Simulation summary

ThOs₂Si₂ in I4/mmm by r²SCAN -> D(E) averaged from about 0.2 eV below to about 0.2 eV above E_F 0.482 states/eV per atom
(112̄0)-oriented Pb₃SSeTe surface in P3m1, 6.6 Å thick by PET-MAD-S 1.6 (machine-learned potential) -> E_surf 0.48 J/m2
NbWS₂Se₂ in P6̄m2 by PBE+D3(BJ) -> cell volume per atom 19.2 Å3/atom
MoSTe in R3m, sheet, 1 layer by PET-OMAD-S+D3(BJ) (machine-learned potential) -> ΔH_f -0.43 eV per atom